Calculated properties

In₃AsS₂ [Immm, no. 71] / LDA / DOS within ~0.2 eV of EF: 0.265 states/eV per atom
Sc2AgGa [P4/mmm], (110) surface, 9.3 Å film / SOGGA / electron work function: 3.75 eV
niobium silicide (Nb₃Si₂) [P4/mbm, no. 127], Ir dopant on a Nb site (6-fold site), x_Ir = 8.33% / TASK (remark: doubtful: the average over energy may be far from the value at the Fermi level itself, and can even change the other way) / DOS within ~0.4 eV of EF: 0.513 states/eV per atom
Fe₄Sb₄SeS₃ [P1, no. 1] / PBEsol (remark: doubtful) / harmonic average of the effective mass of holes over crystal directions: 0.987 m_e